Calculated properties

Ca6Sn2O (space group P-3m1), (0001) surface, 11.3 Å film
functional: PBEsol
surface energy σ: 0.8 J/m2

La$_6$ZnBi$_2$(10-10) (space group P-62m, #189), 22.4 Å thick film
functional: r²SCAN+D3(BJ)
surface energy σ: 1.0 J/m2

ZrTaW$_2$C$_4$(010) (space group P2$_1$/m, #11), 7.8 Å thick film
functional: r²SCAN+D3(BJ)+SOC
remark: doubtful: it includes the strain energy of another functional's geometry
surface energy σ: 3.5 J/m2

InAl$_3$As$_3$Sb(010) (space group Cm, #8), 6.3 Å thick film
functional: PET-MAD-S 1.6+D3(BJ) (machine-learned potential)
surface energy σ: 0.9 J/m2

MnFeSn$_4$(100) (space group I422, #97), 12.9 Å thick film
functional: HISS
remark: doubtful: it includes the strain energy of another functional's geometry
surface energy σ: 0.8 J/m2

SrPd$_2$Al(010) (space group Pmmn, #59), 6.9 Å thick film
functional: mBEEF
remark: doubtful: it includes the strain energy of another functional's geometry
surface energy σ: 1.0 J/m2

V$_2$HfMoO$_8$(100) (space group Cmm2, #35), 9.8 Å thick film
functional: HSE06
remark: doubtful: it includes the strain energy of another functional's geometry
surface energy σ: 0.8 J/m2

CrB-type HfAl(110), 12.3 Å thick film
functional: LDA
remark: doubtful: it includes the strain energy of another functional's geometry
surface energy σ: 2.3 J/m2

Hf$_4$AuC$_2$P(11-20) (space group P-6m2, #187), 8.3 Å thick film
functional: PBEsol
surface energy σ: 2.3 J/m2

Nb$_6$Mo(100) (space group C2/m, #12), 15.3 Å thick film
functional: LDA
remark: doubtful: it includes the strain energy of another functional's geometry
surface energy σ: 2.8 J/m2

HfTi$_6$Sn$_4$(10-11) (space group R-3m, #166), 4.8 Å thick film
functional: PBEsol
surface energy σ: 1.6 J/m2

Cs3RbNa2As2 (space group P3m1), (11-20) surface, 13.5 Å film
functional: WC
remark: doubtful: it includes the strain energy of another functional's geometry
surface energy σ: 0.4 J/m2

Zr$_4$NbN$_4$(100) (space group I4/m, #87), 14.1 Å thick film
functional: PBEsol
surface energy σ: 2.3 J/m2

ordered SnAs$_{0.8}$P$_{0.2}$(100) (space group I4/mmm, #139), 4.0 Å thick film
functional: MACE-MPA-0 (machine-learned potential)
surface energy σ: 0.3 J/m2

CaMgS2 (space group Cmcm), (001) surface, 16.4 Å film
functional: PBEsol
surface energy σ: 0.4 J/m2

Ti5Ru4Cu (space group P4/m), (101) surface, 11.1 Å film
functional: HISS
remark: doubtful: it includes the strain energy of another functional's geometry
surface energy σ: 3.0 J/m2